{"compound": "CoF₄", "space_group": "Cmce, orthorhombic", "method": "r²SCAN+U", "average volume per atom [Å3/atom]": 12.2}
{"compound": "KSrTiOsO₆", "space_group": "P4mm, tetragonal", "method": "r²SCAN+U", "average volume per atom [Å3/atom]": 12.0}
{"compound": "NaOH·4H₂O", "space_group": "Amm2, orthorhombic", "method": "r²SCAN+rVV10", "average volume per atom [Å3/atom]": 8.8}
{"compound": "RhAsS", "space_group": "Pca2₁, orthorhombic", "method": "hybrid DFT (HSE06)", "calculated min. direct gap [eV]": 2.31}
{"compound": "Mg₂AsN₃", "space_group": "Cmc2₁, orthorhombic", "method": "DD-RSH-CAM with spin-orbit coupling", "calculated difference between the lowest direct and fundamental band gaps (E_dir − Eg) in DD-RSH-CAM [eV]": 0.07}
{"compound": "LiLuSe₂", "space_group": "P2/m, monoclinic", "method": "hybrid DFT (HSE06)", "net magnetic moment μ [μB/atom]": 0.00}
{"compound": "Sr₃Al₂P₄", "space_group": "C2/c, monoclinic", "method": "hybrid DFT (HSE06)", "calculated min. direct gap [eV]": 1.95}
{"compound": "Ca₂SbSeI₅", "space_group": "C2/m, monoclinic", "method": "r²SCAN+rVV10", "net magnetic moment μ [μB/atom]": 0.00}
{"compound": "K₃ScO₂I₂", "space_group": "P1̄, triclinic", "method": "DFT (r2SCAN)", "mass per unit volume [g/cm³]": 2.99, "cohesive energy [eV atom⁻¹]": 4.15}
{"compound": "chalcopyrite ZnSiSb₂", "method": "hybrid DFT (HSE06)", "calculated band gap Eg [eV]": 1.18}
{"compound": "ThMn2Al3", "space_group": "P6/mmm", "method": "DFT (r2SCAN)", "calculated band gap Eg [eV]": 0.00}
{"compound": "K₂InH₂(BH₄)", "space_group": "P2₁/m, monoclinic", "method": "r²SCANh", "calculated band gap Eg [eV]": 1.69}
{"compound": "Mg₂CdF₆", "space_group": "P3̄1m, trigonal", "method": "DFT (r2SCAN)", "average volume per atom [Å3/atom]": 12.2}
{"compound": "TaCoGe", "space_group": "P4/nmm", "method": "DFT (r2SCAN)", "B0 [GPa]": 223}
{"compound": "BaLaCoPtO₆", "space_group": "R3̄, rhombohedral", "method": "r²SCAN+U", "formation enthalpy [eV atom⁻¹]": -2.14}
{"compound": "Ba₂SnI₆", "space_group": "P3̄m1, trigonal", "method": "hybrid DFT (HSE06)", "calculated min. direct gap [eV]": 2.57}